Nb2ZrCaB8 [Immm, No. 71]
functional: PBEsol
mean atomic volume: 10 Å³ per atom

PbSnGe3Si3 [Pm, No. 6], (001) plane strained biaxially by +2%
functional: HSE06
mean atomic volume: 26 Å³ per atom

ZnPbS2 [Pmn2_1, No. 31]
functional: DD-RSH-CAM
calculated band gap E_g: 2.9 eV

Lu2PdAg [P4/mmm], on the lattice of Sc2PdAg
functional: HSE06
lowest zone-center optical phonon frequency (negative if imaginary): 82.83 cm⁻¹

Cd4MgSe2Te3 [R3m, No. 160]
functional: LDA
remark: doubtful: it includes the strain energy of another functional's geometry
enthalpy of formation: -0.5 eV atom⁻¹

CrPt4 [I4/m]
functional: AM05
remark: not the ground state
electronic DOS in a window of about ±0.2 eV centered on the Fermi energy: 1.570 states/eV per atom
spin polarisation of the electronic states near the Fermi level: 26.58 %
highest spin moment of any atom: 2.459 Bohr magnetons

AlZn2LiO4 [I-42m, No. 121]
functional: LC-ωPBE
calculated smallest valence-to-conduction band gap at the same k-point: 9.757 eV

Sn2Ge2RuP4 [P1, No. 1]
functional: HSE12s
harmonic mean of the directional hole effective masses: 0.331 m₀
VRH shear modulus G: 71.04 GPa
VRH-averaged elastic modulus E: 173.3 GPa
maximum phonon frequency at Γ (simulation cell): 405.3 cm⁻¹
polycrystalline Poisson's ratio ν (Hill average): 0.220
longitudinal wave velocity of the polycrystalline aggregate: 5.912 km s⁻¹

Ti4CAs2N [P-3m1, No. 164]
functional: r2SCAN
ρ_ab (phonon-limited, 300 K): 38.69 micro-ohm cm
phonon-limited electrical resistivity ρ_c at 300 K: 38.54 micro-ohm cm
e-ph coupling constant: 0.429
electron mean free path at 300 K: 4.389 nm

Ti3P [Pm-3n]
functional: r2SCAN
electronic DOS in a window of about ±0.2 eV centered on the Fermi energy: 1.338 states/eV per atom

Cu2MgGeSe4 [I-42m, No. 121], uniaxial [001] strain of -3%
functional: HSE06
calculated smallest valence-to-conduction band gap at the same k-point: 1.341 eV
strain energy per atom: 2.707 meV per atom
applied uniaxial stress (σ > 0 for tension): -1.168 GPa

AlInO3 [R3m, No. 160], P = 6 GPa
functional: HSE06
calculated smallest valence-to-conduction band gap at the same k-point: 4.392 eV

LuAcS3 [Cmcm, No. 63]
functional: r²SCAN+D3(BJ)-ATM
mean atomic volume: 25 Å³ per atom

KRb3S2 [P-4m2, No. 115]
functional: PBEsol
bulk modulus K: 18 GPa

Zn4Mg2S2TeSe3 [C2, No. 5]
functional: optB88-vdW
remark: doubtful: it includes the strain energy of another functional's geometry
MgZn2SSe2–MgZn2STe2 mixing energy (Imm2 endmembers as reference): -1.595 meV per atom

Zn4PdSr [F-43m, No. 216]
functional: WC
enthalpy of formation: -0.4 eV atom⁻¹